bare W(100), one impact of a neutral 15 eV He atom, incident along the normal, on a line that passes 1.18 Å from W at the top and 1.37 Å from W 1.5 Å below the top, slab at 0 K by PBEsol on r2SCAN geometries (remark: not checked against measurements; one trajectory, not a mean) -> lasting energy change (of the relaxed slab holding the He and whatever left it, at rest, over the untouched slab and the free projectile) 5.23 eV
bare monoclinic HfO2(-111) slab, one impact of a neutral 50 eV Ar atom, incident along the normal, on a line that passes 0.83 Å from O 1.0 Å below the top and 1.46 Å from Hf 1.5 Å below the top, slab at 0 K by r²SCAN (remark: not checked against measurements; one trajectory, not a mean) -> lasting energy change (of the relaxed slab and whatever left it, at rest, over the untouched slab and the free projectile) 1.04 eV
clean Si(100) surface with the p(2×2) buckled-dimer reconstruction, one impact of a neutral 50 eV Ar atom, normally incident on a substrate at 0 K, aimed 0.1 Å off the outermost silicon atom, along a line 0.10 Å from top-layer silicon and 1.82 Å from silicon 1.4 Å beneath the top by r2SCAN+rVV10 on r2SCAN geometries (remark: not checked against measurements; a longer run might end differently; one trajectory, not a mean) -> lasting energy change (of the relaxed slab and whatever left it, at rest, over the untouched slab and the free projectile) 5.14 eV
rearranged form of amorphous SiO2 with F, one impact of a neutral 25 eV Ar atom, incident along the normal, on a line that passes 0.81 Å from F at the top and 1.47 Å from Si 1.3 Å below the top, slab at 0 K by PBEsol on r2SCAN geometries (remark: not checked against measurements; one trajectory, not a mean; a learned potential made the glass) -> lasting energy change (of the relaxed slab and whatever left it, at rest, over the untouched slab and the free projectile) 2.65 eV
clean (100) surface of Si0.5Ge0.5 with a p(2×2) arrangement of buckled dimers, one impact of a neutral 25 eV Ar atom, incident along the normal, aimed at a point 0.1 Å from the highest atom, which is Ge, on a line that passes 0.09 Å from Ge at the top and 1.84 Å from Ge 1.7 Å below the top, slab at 0 K by r2SCAN+rVV10 on r2SCAN geometries (remark: not checked against measurements; a longer run might end differently; one trajectory, not a mean) -> lasting energy change (of the relaxed slab and whatever left it, at rest, over the untouched slab and the free projectile) 3.07 eV
pristine copper (111) surface, one impact of a neutral 50 eV Ar atom, normally incident on a substrate at 0 K, aimed 0.1 Å off the outermost copper atom, along a line 0.10 Å from top-layer copper and 1.36 Å from copper 2.1 Å beneath the top by PBEsol on r2SCAN geometries (remark: not checked against measurements; a longer run might end differently; one trajectory, not a mean; too near zero to tell its sign) -> lasting energy change (of the relaxed slab and whatever left it, at rest, over the untouched slab and the free projectile) 0.06 eV
free monolayer of h-BN, one impact of a neutral 75 eV Ar atom, incident along the normal, aimed at a point 0.1 Å from the highest B atom, on a line that passes 0.10 Å from B at the top and 1.38 Å from N at the top, slab at 0 K by RPBE on r2SCAN geometries (remark: not checked against measurements; one trajectory, not a mean) -> lasting energy change (of the relaxed slab and whatever left it, at rest, over the untouched slab and the free projectile) 15.60 eV